Computed values

Crystal & System & Method & Remark & Result \\
\hline
Ir(111) surface with a 1/4 ML (2×2) oxygen overlayer in fcc hollow sites & Cl atom (bonded to Si, and to Ir of the surface) of intact adsorbed SiCl4, at a coverage of 0.98/nm² & PBEsol ΔSCF on r²SCAN+rVV10 geometries & not checked against measurements; at best metastable, as a reacted form is lower & core-level Cl 2p3/2 binding-energy shift (relative to Cl bonded to Si in gaseous SiCl4, after adding the adsorbate-free surface's work function) -1.24 eV \\
amorphous SiO2 surface with OH at an areal density of 4.1 nm⁻² & Cl atom (in ClHf; bonded to Hf) of the adsorbed product of the step O-H* + (O)2HfCl2* → (O)3HfCl* + HCl (earlier: HfCl4 binds at O-H and loses Cl as HCl, then the grafted group loses Cl as HCl to another O-H), at a coverage of 0.69/nm² & HSE06 ΔSCF on r²SCAN+rVV10 geometries & not checked against measurements; one small patch, and a learned potential made the glass; the surface is metastable, as it has a lower form; the product may have lower forms & core-level Cl 2p3/2 binding-energy shift (relative to Cl bonded to Hf in gaseous HfCl4) -0.84 eV \\
bare (110)-oriented molybdenum surface & Cl atom (in AlCl; bonded to Al) of reacted AlCl3 (split into AlCl (on Mo) and 2 × Cl (on Mo)), at a coverage of 0.89/nm² & PBEsol ΔSCF on r²SCAN+rVV10 geometries & not checked against measurements; other products may be lower; a charge-transfer final state, so the main line may lie higher & core-level Cl 2p3/2 binding-energy shift (relative to Cl bonded to Al in gaseous AlCl3, after adding the adsorbate-free surface's work function) -2.97 eV \\